Computed values

crystal, space group, system, method, remark, substitution energy [eV]
RuAl2, #139, "Hg dopant on an Al site, sublattice concentration 1/18", TM, doubtful: it includes the strain energy of another functional's geometry, 2.3
orthorhombic lanthanum gallium oxide, -, "Sc dopant on a La site, sublattice concentration 1/8", GAM, doubtful: it includes the strain energy of another functional's geometry, 1.2
Hf6InSb, Pm-3, "Pb substituting for Sb, 1 in 4", PBEsol, -, 1.0
Pd2In3, #164, "Y dopant on a Pd site, sublattice concentration 1/18", r2SCAN, -, 1.9
InGa7N8, Pm, "O substituting for N (site 7 of 8), 1 in 16", HSE06, doubtful: it includes the strain energy of another functional's geometry, -0.6
TiCu2Al4, #160, "Mo dopant on a Ti site, sublattice concentration 1/4", r2SCAN, -, 0.0
BaIrRhB2, #119, "P dopant on a B site, sublattice concentration 1/10", r2SCAN, -, -1.2
Cd3Se2Te, #44, "Bi dopant on a Se site, sublattice concentration 1/10", SOGGA11, doubtful: it includes the strain energy of another functional's geometry, 2.7
Ti3AlC, #166, "S dopant on a C site, sublattice concentration 1/7", PBEsol, -, 0.6
Sr3CaIrO6, R-3c, "N substituting for O, 1 in 24", r2SCAN, "doubtful: the cells may differ in a second way, such as a distortion that only some of them made, so their differences needn't come from the stated change", 3.6
A15 triniobium aluminide, -, "Ru dopant on a Nb site, sublattice concentration 1/24", LDA, doubtful: it includes the strain energy of another functional's geometry, -0.8
Ge (germanium), #164, "Rh substitutional, sublattice concentration 1/36", AM05, doubtful: it includes the strain energy of another functional's geometry, 0.4